Calculated properties

Task: estimate the r2SCAN meta-GGA result for the 99Ru Mössbauer resonance in RuMg$_{2}$Ge [P6$_{3}$/mmc].
Answer: Ru IS vs. Ru metal -0.28 mm/s, Ru quadrupole coupling constant -0.31 mm/s, V$_{zz}$(Ru) -3.94 ×10²¹ V/m² and Ru quadrupolar asymmetry parameter η$_{Q}$ 0.00

Task: estimate the r2SCAN meta-GGA result for the 99Ru Mössbauer resonance in PtRuMg$_{4}$Si$_{2}$ [P$\bar{6}$m2].
Answer: Ru IS vs. Ru metal -0.22 mm/s, Ru quadrupole coupling constant -0.52 mm/s, V$_{zz}$(Ru) -6.70 ×10²¹ V/m² and Ru quadrupolar asymmetry parameter η$_{Q}$ 0.00

Task: estimate the r2SCAN+rVV10 result for the 99Ru Mössbauer spectrum of Tl3RuBr6 [P21/c].
Answer: Ru IS vs. Ru metal -0.72 mm/s, Ru quadrupole coupling constant 1.20 mm/s, V$_{zz}$(Ru) 15.5 ×10²¹ V/m² and Ru quadrupolar asymmetry parameter η$_{Q}$ 0.79

Task: estimate the r2SCAN meta-GGA result for the 99Ru Mössbauer resonance in Cu$_{2}$RuSc$_{8}$ [C2/m].
Answer: Ru IS vs. Ru metal 0.19 mm/s, Ru quadrupole coupling constant 0.53 mm/s, V$_{zz}$(Ru) 6.83 ×10²¹ V/m² and Ru quadrupolar asymmetry parameter η$_{Q}$ 0.69

Task: estimate the r2SCAN meta-GGA result for the 99Ru Mössbauer resonance in AlRuMnNb [F$\bar{4}$3m].
Answer: Ru IS vs. Ru metal -0.10 mm/s, Ru quadrupole coupling constant 0.10 mm/s, V$_{zz}$(Ru) 1.31 ×10²¹ V/m² and Ru quadrupolar asymmetry parameter η$_{Q}$ 0.00

Task: estimate the r2SCAN meta-GGA result for the 99Ru Mössbauer resonance in PdRuLa$_{4}$ [C2/c].
Answer: Ru IS vs. Ru metal 0.34 mm/s, Ru quadrupole coupling constant 0.16 mm/s, V$_{zz}$(Ru) 2.10 ×10²¹ V/m² and Ru quadrupolar asymmetry parameter η$_{Q}$ 0.54

Task: estimate the r2SCAN meta-GGA result for the 99Ru Mössbauer resonance in RuPtSr$_{2}$O$_{6}$ [C2/m].
Answer: Ru IS vs. Ru metal -0.29 mm/s, Ru quadrupole coupling constant 0.72 mm/s, V$_{zz}$(Ru) 9.35 ×10²¹ V/m² and Ru quadrupolar asymmetry parameter η$_{Q}$ 0.52

Task: estimate the r2SCAN meta-GGA result for the 99Ru Mössbauer spectrum of Fe5RuAl6 [P2/m].
Answer: Ru IS vs. Ru metal -0.35 mm/s, Ru quadrupole coupling constant -0.12 mm/s, V$_{zz}$(Ru) -1.50 ×10²¹ V/m² and Ru quadrupolar asymmetry parameter η$_{Q}$ 0.47

Task: estimate the r2SCAN meta-GGA result for the 99Ru Mössbauer spectrum of YRuPtGe2 [I-4m2].
Answer: Ru IS vs. Ru metal -0.56 mm/s, Ru quadrupole coupling constant -0.33 mm/s, V$_{zz}$(Ru) -4.26 ×10²¹ V/m² and Ru quadrupolar asymmetry parameter η$_{Q}$ 0.00

Q: What does r2SCAN meta-GGA give for the 99Ru Mössbauer resonance in Zn$_{8}$RuSc$_{3}$ [P3m1]?
A: The Ru IS vs. Ru metal is -0.62 mm/s, the Ru quadrupole coupling constant is 0.10 mm/s, the V$_{zz}$(Ru) is 1.32 ×10²¹ V/m² and the Ru quadrupolar asymmetry parameter η$_{Q}$ is 0.00.

Q: What does r2SCAN meta-GGA give for the 99Ru Mössbauer resonance in hexagonal perovskite Ru$_{2}$ErBa$_{3}$O$_{9}$?
A: The Ru IS vs. Ru metal is -0.07 mm/s, the Ru quadrupole coupling constant is -0.73 mm/s, the V$_{zz}$(Ru) is -9.48 ×10²¹ V/m² and the Ru quadrupolar asymmetry parameter η$_{Q}$ is 0.00.

Task: estimate the r2SCAN meta-GGA result for the 99Ru Mössbauer resonance in ZnRuNiSc [Pmmm].
Answer: Ru IS vs. Ru metal -0.33 mm/s, Ru quadrupole coupling constant 0.49 mm/s, V$_{zz}$(Ru) 6.37 ×10²¹ V/m² and Ru quadrupolar asymmetry parameter η$_{Q}$ 1

Task: estimate the r2SCAN meta-GGA result for the 99Ru Mössbauer resonance in Ga$_{2}$RuLu [P2$_{1}$/m].
Answer: Ru IS vs. Ru metal -0.34 mm/s, Ru quadrupole coupling constant -0.36 mm/s, V$_{zz}$(Ru) -4.64 ×10²¹ V/m² and Ru quadrupolar asymmetry parameter η$_{Q}$ 0.23

Q: What does r2SCAN meta-GGA give for the 99Ru Mössbauer spectrum of Ti4Nb4Ru [Fmmm]?
A: The Ru IS vs. Ru metal is 0.13 mm/s, the Ru quadrupole coupling constant is 0.20 mm/s, the V$_{zz}$(Ru) is 2.62 ×10²¹ V/m² and the Ru quadrupolar asymmetry parameter η$_{Q}$ is 0.55.

Q: What does r2SCAN meta-GGA give for the 99Ru Mössbauer resonance in Ga$_{4}$Cu$_{3}$RuCa$_{2}$ [P$\bar{4}$m2]?
A: The Ru IS vs. Ru metal is -0.40 mm/s, the Ru quadrupole coupling constant is 0.00 mm/s, the V$_{zz}$(Ru) is -0.008 ×10²¹ V/m² and the Ru quadrupolar asymmetry parameter η$_{Q}$ is 0.00.

Q: What does r2SCAN meta-GGA give for the 99Ru Mössbauer resonance in Ga$_{3}$RuZr$_{2}$ [P6$_{3}$/mmc]?
A: The Ru IS vs. Ru metal is -0.29 mm/s, the Ru quadrupole coupling constant is 0.37 mm/s, the V$_{zz}$(Ru) is 4.82 ×10²¹ V/m² and the Ru quadrupolar asymmetry parameter η$_{Q}$ is 0.00.

Q: What does r2SCAN meta-GGA give for the 99Ru Mössbauer resonance in Ru$_{2}$Mg$_{3}$ [P4$_{1}$32]?
A: The Ru IS vs. Ru metal is -0.04 mm/s, the Ru quadrupole coupling constant is -0.55 mm/s, the V$_{zz}$(Ru) is -7.07 ×10²¹ V/m² and the Ru quadrupolar asymmetry parameter η$_{Q}$ is 0.00.

Task: estimate the r2SCAN meta-GGA result for the 99Ru Mössbauer resonance in Zn$_{3}$RuSc$_{6}$ [P2$_{1}$/m].
Answer: Ru IS vs. Ru metal 0.10 mm/s, Ru quadrupole coupling constant 0.65 mm/s, V$_{zz}$(Ru) 8.39 ×10²¹ V/m² and Ru quadrupolar asymmetry parameter η$_{Q}$ 0.70

Q: What does r2SCAN meta-GGA give for the 99Ru Mössbauer resonance in Al$_{2}$PtRu [P4/mmm]?
A: The Ru IS vs. Ru metal is -0.53 mm/s, the Ru quadrupole coupling constant is 0.07 mm/s, the V$_{zz}$(Ru) is 0.90 ×10²¹ V/m² and the Ru quadrupolar asymmetry parameter η$_{Q}$ is 0.00.

Task: estimate the r2SCAN meta-GGA result for the 99Ru Mössbauer resonance in GaRu$_{2}$Sc [P4/mmm].
Answer: Ru IS vs. Ru metal -0.40 mm/s, Ru quadrupole coupling constant 0.05 mm/s, V$_{zz}$(Ru) 0.62 ×10²¹ V/m² and Ru quadrupolar asymmetry parameter η$_{Q}$ 0.00

Q: What does r2SCAN meta-GGA give for the 99Ru Mössbauer resonance in Ru$_{2}$MgSi$_{2}$ [P4/mbm]?
A: The Ru IS vs. Ru metal is -0.41 mm/s, the Ru quadrupole coupling constant is -0.40 mm/s, the V$_{zz}$(Ru) is -5.20 ×10²¹ V/m² and the Ru quadrupolar asymmetry parameter η$_{Q}$ is 0.52.

Task: estimate the r2SCAN meta-GGA result for the 99Ru Mössbauer resonance in Al$_{4}$Pt$_{2}$Ru [R$\bar{3}$m].
Answer: Ru IS vs. Ru metal -0.57 mm/s, Ru quadrupole coupling constant -0.09 mm/s, V$_{zz}$(Ru) -1.18 ×10²¹ V/m² and Ru quadrupolar asymmetry parameter η$_{Q}$ 0.00

Q: What does r2SCAN meta-GGA give for the 99Ru Mössbauer resonance in RuBi$_{2}$O$_{5}$ [P2$_{1}$/c]?
A: The Ru IS vs. Ru metal is -0.28 mm/s, the Ru quadrupole coupling constant is 1.21 mm/s, the V$_{zz}$(Ru) is 15.7 ×10²¹ V/m² and the Ru quadrupolar asymmetry parameter η$_{Q}$ is 0.36.

Task: estimate the r2SCAN+rVV10 result for the 99Ru Mössbauer resonance in RuCuO$_{4}$ [I4$_{1}$/a].
Answer: Ru IS vs. Ru metal 0.55 mm/s, Ru quadrupole coupling constant -0.35 mm/s, V$_{zz}$(Ru) -4.48 ×10²¹ V/m² and Ru quadrupolar asymmetry parameter η$_{Q}$ 0.00